First-principles data

Formula	Symmetry	Functional	Remark	Bulk over shear modulus	Longitudinal sound speed [km/s]	Transverse sound speed [km/s]	Mean sound speed [km/s]	Debye temperature [K]	Minimum lattice thermal conductivity [W/(m K)]
Ho2Ni12P7	P-6	r²SCAN	metallic, and in good metals electrons carry most of the heat	2.38	6.00	3.11	3.48	451	1.3